Calculated properties

β-Ga2O3 (C2/m), Ca on Ga's site next to a vacancy of O, in its lowest form at each charge by DD-r2SCAN (remark: its two charges lie on unlike sites or axes; not checked against measurements) → (+2/+1) defect level above the top of the valence band 1.17 eV, pressure coefficient of the (+2/+1) charge transition level with respect to the valence band edge 23 meV/GPa, ∂(E_CBM − ε(+2/+1))/∂P 22 meV/GPa
α-alumina (R-3c), pair made of a Zn atom occupying an Al lattice site and H in an interstitial position, total magnetization (μB): 0 for q = 0, 1 for q = -1, metastable minimum for q = 0 by HISS (remark: one charge is never the lowest (negative U); this method missed its lab check) → (0/-1) defect level above the top of the valence band 7.10 eV, (0/-1) defect level below the bottom of the conduction band 2.34 eV
nitrogen occupying an interior sulfur site in suspended monolayer TiS₃ by HSE06 hybrid DFT (remark: a charge is only barely stable; such values missed their lab check) → (+1/0) defect level above the top of the valence band 0.13 eV, (+1/0) defect level below the bottom of the conduction band 0.96 eV, (+1/0) transition level referenced to vacuum -5.64 eV
added Rh atom in a-MgAl₂O₄, ensemble mean over amorphous models, lowest-energy site in each by PBEsol on r2SCAN geometries (remark: not checked against measurements; a learned potential made the glass) → (+3/+2) defect level above the top of the valence band 0.73 eV, (+2/0) defect level above the top of the valence band 1.66 eV, (0/-1) defect level above the top of the valence band 2.21 eV
hafnium silicate (I4₁/amd), C atom occupying a Hf lattice site by HSE06 hybrid DFT (remark: the carriers may be the host's own; a charge may not be stable; the host's gap may be too narrow) → (+4/+2) defect level above the top of the valence band 0.49 eV, (+4/+2) defect level below the bottom of the conduction band 6.75 eV
cubic yttrium oxide, pair made of a F atom occupying an O lattice site and a Ge atom occupying an Y lattice site, charge-state-specific ground-state geometry by r2SCAN meta-GGA (remark: its two charges lie on unlike sites or axes; not checked against measurements) → (+2/0) defect level above the top of the valence band 2.55 eV, pressure coefficient of the (+2/0) charge transition level with respect to the valence band edge 43 meV/GPa, ∂(E_CBM − ε(+2/0))/∂P -16 meV/GPa
HfZrO4 (P-1), interstitial Pd, an ordered alloy by G₀W₀@r2SCAN + r2SCAN relaxation energies (remark: a lower state may be missing; less sure for a partly filled d or f shell; an unsure finite-size correction; the host's gap may be too narrow; a doubtful quasiparticle; not converged with the cell's size; not checked against measurements) → (+3/+2) defect level above the top of the valence band 0.00 eV
Ga₃AlP₄ (P-43m), Li atom occupying an Al lattice site, ordered alloy by HSE06 hybrid DFT (remark: a charge may not be stable) → (+4/0) defect level above the top of the valence band 0.16 eV, (+4/0) defect level below the bottom of the conduction band 2.13 eV
InAl₃As₄ (P-43m), Cr atom occupying an Al lattice site, ordered alloy by r2SCAN with HSE06 band edges (remark: less sure for a partly filled d or f shell; this method missed its lab check) → (+1/0) defect level above the top of the valence band 0.38 eV, (+1/0) defect level below the bottom of the conduction band 1.77 eV, (0/-1) defect level above the top of the valence band 1.20 eV, (0/-1) defect level below the bottom of the conduction band 0.95 eV
monoclinic zirconia (P2₁/c), pair made of a Sc atom occupying a Zr lattice site and a Ta atom occupying a Zr lattice site, charge-state-specific ground-state geometry by HSE06 hybrid DFT (remark: its two charges lie on unlike sites or axes; not checked against measurements) → (0/-1) defect level above the top of the valence band 4.82 eV, pressure coefficient of the (0/-1) charge transition level with respect to the valence band edge 11 meV/GPa, ∂(E_CBM − ε(0/-1))/∂P -14 meV/GPa
hexagonal gallium nitride, pair made of a Fe atom occupying a Ga lattice site and a vacant N site, total spin moment of 5 μB in the +1 charge state and 4 μB in the 0 charge state by HISS (remark: this method missed its lab check) → (+1/0) defect level above the top of the valence band 1.64 eV, (+1/0) defect level below the bottom of the conduction band 2.42 eV
zirconium silicate (I4₁/amd), vacant Zr site, total magnetization (μB): 0 for q = 0, 1 for q = -1, metastable minimum for q = -1 by DD-r2SCAN (remark: one charge is never the lowest (negative U)) → (0/-1) defect level above the top of the valence band 2.59 eV, (0/-1) defect level below the bottom of the conduction band 5.09 eV
an adatom of Mn on free-standing monolayer 2H-MoS2 by dielectric-dependent range-separated hybrid r2SCAN (remark: such values missed their lab check) → (+1/0) defect level above the top of the valence band 1.94 eV, (+1/0) defect level below the bottom of the conduction band 0.82 eV, (+1/0) transition level referenced to vacuum -4.72 eV
4H-silicon carbide, pair made of a Ga atom occupying a Si lattice site and a vanadium atom occupying a Si lattice site, hk configuration on Si sites, total magnetic moment 0 μ_B for q = 0 and 1 μ_B for q = -1 by HISS (remark: this method missed its lab check) → (0/-1) defect level above the top of the valence band 1.51 eV, (0/-1) defect level below the bottom of the conduction band 2.18 eV
zinc-blende gallium phosphide, Ni atom occupying a Ga lattice site, charge-state-specific ground-state geometry by r2SCAN meta-GGA (remark: the spin is unsure; not checked against measurements) → (0/-1) defect level above the top of the valence band 0.49 eV, pressure coefficient of the (0/-1) charge transition level with respect to the valence band edge 2 meV/GPa, ∂(E_CBM − ε(0/-1))/∂P -21 meV/GPa; vs experiment: GaP (F-43m): defect level above the valence band 0.5 eV (for Ni, single acceptor (0/-))
zinc-blende ZnSe (F-43m), Ti atom occupying a Zn lattice site, charge-state-specific ground-state geometry by r2SCAN meta-GGA (remark: not checked against measurements) → (+2/+1) defect level above the top of the valence band 0.31 eV, pressure coefficient of the (+2/+1) charge transition level with respect to the valence band edge -30 meV/GPa, ∂(E_CBM − ε(+2/+1))/∂P 96 meV/GPa
Sb_Se point defect in a free-standing Cairo-pentagonal PdSe₂ monolayer by HSE06 hybrid DFT (remark: such values missed their lab check) → (+1/0) defect level above the top of the valence band -0.03 eV, (+1/0) defect level below the bottom of the conduction band 2.24 eV, (+1/0) transition level referenced to vacuum -6.00 eV, (0/-1) defect level above the top of the valence band 1.24 eV, (0/-1) defect level below the bottom of the conduction band 0.97 eV, (0/-1) transition level referenced to vacuum -4.74 eV
rutile tin dioxide (P4₂/mnm), pair made of a Sb atom occupying a Sn lattice site and a Zn atom occupying a Sn lattice site, charge-state-specific ground-state geometry by DD-r2SCAN (remark: not checked against measurements) → (0/-1) defect level above the top of the valence band 1.61 eV, pressure coefficient of the (0/-1) charge transition level with respect to the valence band edge -3 meV/GPa, ∂(E_CBM − ε(0/-1))/∂P 57 meV/GPa
InAlP₂ (P-4m2), Si atom occupying a P lattice site by DD-RSH-CAM (remark: this method missed its lab check) → (0/-1) defect level above the top of the valence band 0.74 eV, (0/-1) defect level below the bottom of the conduction band 1.63 eV
zinc orthostannate (P4₁22), Ag in an interstitial position by r2SCAN with HSE06 band edges (remark: a lower state may be missing; less sure for a partly filled d or f shell; an unsure finite-size correction; the host's gap may be too narrow; the guest may have taken a host atom's site) → (+3/+2) defect level above the top of the valence band 0.79 eV, (+3/+2) defect level below the bottom of the conduction band 2.49 eV
low quartz (silica), pair made of an Al atom occupying a Si lattice site and an As atom occupying a Si lattice site, total spin moment of 0 μB in the 0 charge state and 1 μB in the -1 charge state by DD-r2SCAN (remark: one charge is never the lowest (negative U)) → (0/-1) defect level above the top of the valence band 7.48 eV, (0/-1) defect level below the bottom of the conduction band 3.10 eV
zinc-blende GaSb (F-43m), Ir on Ga's site by DD-RSH-CAM (remark: an unsure finite-size correction; spin-orbit coupling matters here, and is left out; less sure for a partly filled d or f shell) → (0/-1) defect level above the top of the valence band 0.58 eV, (0/-1) defect level below the bottom of the conduction band 0.43 eV
single Ag impurity in OSG (SiCOH) with a CH3/Si ratio of 1, ensemble mean over amorphous models, lowest-energy site in each by PBEsol on r2SCAN geometries (remark: not checked against measurements; the glass is a bond-switching model) → (+1/0) defect level above the top of the valence band 3.12 eV, (0/-1) defect level above the top of the valence band 3.63 eV
c-indium oxide, Ag atom occupying an In lattice site, In site with O coordination number 6 and average bond distance 2.18 Å, supercell moment 1 μB for charge +1, 0 μB for charge 0, metastable atomic arrangement for charge 0 by HSE06 hybrid DFT → (+1/0) defect level above the top of the valence band 1.08 eV, (+1/0) defect level below the bottom of the conduction band 1.52 eV
Re on Mo's site beside O on Se's site in free-standing monolayer 2H-MoSe₂ by dielectric-dependent range-separated hybrid r2SCAN (remark: such values missed their lab check) → (+1/0) defect level above the top of the valence band 1.41 eV, (+1/0) defect level below the bottom of the conduction band 1.02 eV, (+1/0) transition level referenced to vacuum -4.57 eV
isolated Pd adatom on an unsupported GaS monolayer by dielectric-dependent range-separated hybrid r2SCAN (remark: such values missed their lab check) → (+1/0) defect level above the top of the valence band 1.10 eV, (+1/0) defect level below the bottom of the conduction band 3.19 eV, (+1/0) transition level referenced to vacuum -6.24 eV
A-type lanthanum oxide, pair made of a Ge atom occupying a La lattice site and a Ge atom occupying a La lattice site, charge-state-specific ground-state geometry by HSE06 hybrid DFT (remark: the pair may not be bound; not checked against measurements) → (+2/0) defect level above the top of the valence band 2.93 eV, pressure coefficient of the (+2/0) charge transition level with respect to the valence band edge -8 meV/GPa, ∂(E_CBM − ε(+2/0))/∂P 13 meV/GPa
ZB gallium arsenide, native As interstitial, total magnetization (μB): 0 for q = +1, 1 for q = 0, metastable minimum for q = +1 by HSE06 hybrid DFT → (+1/0) defect level above the top of the valence band 0.36 eV, (+1/0) defect level below the bottom of the conduction band 0.99 eV
Aurivillius-phase SrBi2Ta2O9 (Cmc21), C on Ta's site by r2SCAN with HSE06 band edges (remark: the host's gap is unsure; the carriers probably lie mostly on the host's atoms; this method missed its lab check) → (+3/-1) defect level above the top of the valence band 1.14 eV, (+3/-1) defect level below the bottom of the conduction band 2.63 eV
wurtzite beryllium oxide, Ta atom occupying a Be lattice site by r2SCAN with HSE06 band edges (remark: spin-orbit coupling matters here, and is left out; less sure for a partly filled d or f shell; a charge may not be stable; the host's gap may be too narrow) → (-1/-2) defect level above the top of the valence band 8.13 eV, (-1/-2) defect level below the bottom of the conduction band 1.44 eV
C (Fd-3m), S on C's site next to a vacancy of C, in its lowest form at each charge by DD-r2SCAN → (0/-1) defect level above the top of the valence band 3.80 eV, pressure coefficient of the (0/-1) charge transition level with respect to the valence band edge 11 meV/GPa, ∂(E_CBM − ε(0/-1))/∂P -5 meV/GPa
zinc-blende AlAs (F-43m), Cr on Al's site, in its lowest form at each charge by DD-r2SCAN (remark: not checked against measurements) → (+1/0) defect level above the top of the valence band 0.49 eV, pressure coefficient of the (+1/0) charge transition level with respect to the valence band edge 8 meV/GPa, ∂(E_CBM − ε(+1/0))/∂P -26 meV/GPa